With DFT (r2SCAN), we obtain for a Ga atom (bonded to 4 O; 2.44 Å from the defect) at interstitial H (charge +1; as a hydroxyl; nearest metals Ga at 2.4 Å, Zn at 2.5 Å, Zn at 2.6 Å, Zn at 3.1 Å and Ga at 3.2 Å) in amorphous mixed oxide of indium, gallium and zinc in the atomic proportions 5:1:3 (remark: such values missed their lab check; a learned potential made the glass; includes a lasting rearrangement of the glass) a NQCC C_Q for Ga-71 of 12.4 MHz and a quadrupolar asymmetry parameter ηQ of 0.45.